Computed values

CoRh2Ir8 (space group C2/m, No. 12) by r2SCAN -> mean Bader basin volume (Co) 9.3 Å³, mean Bader basin volume (Rh) 12.9 Å³, mean Bader basin volume (Ir) 14.7 Å³
ordered Sn0.125Ge0.875Te (space group R3m, No. 160) by r2SCAN+rVV10 -> field gradient Vzz (Sn) -2.48 ×10²¹ V/m², field gradient's asymmetry (Sn) 0.00
La2Pd4Ge3Bi (space group P-4m2, No. 115) by r2SCAN -> quadrupole coupling size (Bi) 445 MHz, highest NQR line (Bi) 74.2 MHz
LaNi2Pt (space group R-3m, No. 166) by r2SCAN -> electrons per atom (filled shells, Pt 5d) 8.9, band centre from the Fermi level (filled shells, Pt 5d) -3.58 eV
ScVCo2Sb2 (space group Pmn21, No. 31) by r2SCAN -> electron mass (along c) 1.4 m_e, electron mass (along a) 1.4 m_e, electron mass (along b) 6.7 m_e
Ti4N (space group Cmmm, No. 65) by r2SCAN -> mean interband ε2 from 800 to 2500 nm 32
ScMgAgIn (space group F-43m, No. 216) by r2SCAN -> states at the Fermi level 0.35 per eV per atom
Mn3Co (space group P4/mmm, No. 123) by r2SCAN -> plasma frequency 3.67 eV, rms Fermi velocity 3.18 ×10⁵ m/s, resistivity times mean free path 12.4 ×10⁻¹⁶ Ω m², lowest plasma frequency 3.55 eV, highest plasma frequency 3.73 eV, resistivity times mean free path along best axis 12.3 ×10⁻¹⁶ Ω m²